Calculated properties

Formula & Case & Method & Remark & Result \\
\hline
near-interface As dangling-bond trap with Al, Ga and In back bonds (one of each) for Al2O3 on As-terminated In0.5Ga0.5As(001) & 1.1 Å into the In0.5Ga0.5As from interface 1, the upper As-terminated (001) face of In0.5Ga0.5As against Al2O3, total charge 0, reaction: As-H + H′2 → As-H′ + HH′ & r2SCAN+rVV10 & one path at one site in one model; an end point may not be fully relaxed; not checked against measurements & energy of the initial state relative to the neutral passivated site alone and H2 in the gas 0.43 eV \\
•O=Hf2 center near the interface of a-HfO$_{2}$ with single-layer WSe$_{2}$ & 1.2 Å into the amorphous HfO2 from interface 2, total charge 0, reaction: O-H + H′2 → O-H′ + HH′ & RPBE & one path at one site in one model; an end point may not be fully relaxed; not checked against measurements & energy of the initial state relative to the neutral passivated site alone and H2 in the gas 0.70 eV; energy of the final state relative to the neutral passivated site alone and H2 in the gas 0.70 eV \\
an O dangling bond (backed by one Si) near the interface of SiO2 on Si(001) (model 3) & 5.3 Å into the amorphous SiO2 from interface 1, total charge 0, reaction: O-H + H′2 → O-H′ + HH′ & HISS & one path at one site in one model; the same calculation in HSE06 missed its lab check & energy of the initial state relative to the neutral passivated site alone and H2 in the gas 0.12 eV; energy of the transition state relative to the neutral passivated site alone and H2 in the gas 3.15 eV \\
an N dangling bond (backed by two Si and one Ga) near the interface of Si3N4 on the polar faces of Al0.25Ga0.75N & 1.5 Å into the amorphous Si3N4 from interface 1, the metal face, (0001), of Al0.25Ga0.75N against Si3N4, total charge 0, reaction: N-H + H′2 → N-H′ + HH′ & RPBE & one path at one site in one model; not checked against measurements & energy of the initial state relative to the neutral passivated site alone and H2 in the gas 1.18 eV; energy of the transition state relative to the neutral passivated site alone and H2 in the gas 2.63 eV; energy of the final state relative to the neutral passivated site alone and H2 in the gas 1.18 eV \\
dangling bond on an N atom bonded to two Si, near Si$_{3}$N$_{4}$/polar-GaN interfaces & 2.7 Å into the amorphous Si3N4 from interface 1, the Ga face, (0001), of GaN against Si3N4, total charge 0, reaction: N-H + H′2 → N-H′ + HH′ & DFT-r2SCAN & one path at one site in one model; only one step of a longer route, starting from an intermediate; not checked against measurements & energy of the initial state relative to the neutral passivated site alone and H2 in the gas 0.82 eV \\
N dangling bond bonded to two Al and one Ga, close to the interface of SiO$_{2}$ on polar Al$_{0.25}$Ga$_{0.75}$N faces & 0.8 Å into the Al0.25Ga0.75N from interface 2, the N face, (000-1), of Al0.25Ga0.75N against SiO2, total charge 0, reaction: N-H + H′2 → N-H′ + HH′ & RPBE & one path at one site in one model; not checked against measurements & energy of the initial state relative to the neutral passivated site alone and H2 in the gas 1.11 eV; energy of the transition state relative to the neutral passivated site alone and H2 in the gas 2.51 eV; energy of the final state relative to the neutral passivated site alone and H2 in the gas 1.11 eV \\